{"formula": "beta-MoGe2", "sg": "I4/mmm", "case": "-0.5% biaxial strain in the (001) plane", "xc": "revTPSS", "near-Fermi-level density of states (DOS, window half-width ≈ 0.2 eV) [states/eV per atom]": 0.218, "mean Fermi velocity ⟨v_F⟩ [10⁵ m/s]": 4.067}
{"formula": "In1 Pb1 S1", "sg": "R-3m, #166", "case": "pressurized to 3 GPa", "xc": "r²SCAN", "near-Fermi-level density of states (DOS, window half-width ≈ 0.2 eV) [states/eV per atom]": 0.500}
{"formula": "BaAu2", "sg": "P6/mmm", "xc": "GGA-PBE", "remark": "doubtful", "near-Fermi-level density of states (DOS, window half-width ≈ 0.2 eV) [states/eV per atom]": 0.305}
{"formula": "Sr2Cu2SiGe", "sg": "Pmm2", "xc": "GGA-PBE", "near-Fermi-level density of states (DOS, window half-width ≈ 0.2 eV) [states/eV per atom]": 0.569}
{"formula": "Co1 Ga5 Lu1", "sg": "P4/mmm, #123", "xc": "r²SCAN", "near-Fermi-level density of states (DOS, window half-width ≈ 0.2 eV) [states/eV per atom]": 0.268}
{"formula": "Co2 Cu1", "sg": "I4/mmm, #139", "xc": "GGA-PBEsol", "near-Fermi-level density of states (DOS, window half-width ≈ 0.2 eV) [states/eV per atom]": 0.964, "mean Fermi velocity ⟨v_F⟩ [10⁵ m/s]": 3.358, "spin polarization around the Fermi energy [%]": -67.20, "maximum local spin moment [μ_B]": 1.616}
{"formula": "Y2MnFeO6", "sg": "P-6m2", "xc": "r²SCAN", "remark": "not the ground state", "near-Fermi-level density of states (DOS, window half-width ≈ 0.2 eV) [states/eV per atom]": 0.077, "spin polarization around the Fermi energy [%]": -13.73, "maximum local spin moment [μ_B]": 3.728}
{"formula": "Co1 In1 Ni1", "sg": "P63/mmc, #194", "xc": "GGA-PBE", "near-Fermi-level density of states (DOS, window half-width ≈ 0.2 eV) [states/eV per atom]": 1.272, "spin polarization around the Fermi energy [%]": -48.76, "maximum local spin moment [μ_B]": 0.790}